DFT results

diamond-cubic Ge (space group Fd-3m), As on Ge's site next to interstitial H, at the measured lattice, charge 0, atom: Ge with 3 Ge at 2.44 to 2.46 Å and 1 As at 2.47 Å, 2.5 Å from the defect by r²SCAN → ground-state q_Bader(Ge) 0.11 e, change in Ge Bader charge relative to the perfect crystal 0.11 e